We ran PBEsol on r2SCAN+rVV10 geometries on a vacuum-separated Hf$_{0.5}$Zr$_{0.5}$O$_2$ ($\bar{1}$11) slab containing 6 cation layers and constructed from the monoclinic structure (space group P21/c) (Ca-doped on Hf sites, 1 Ca and 1 O vacancy per 44 Å² cell, Hf and Zr alternating by plane, bare, dopants in the second cation layer) (remark: not checked against measurements; includes a move of the O vacancy to the surface) and found that its solution energy per Ca, taking up rock-salt CaO and giving off monoclinic HfO$_2$ is 0.513 eV per Ca and its doping-induced change in the vacuum level difference (dopant-side surface minus opposite surface) is -0.68 eV.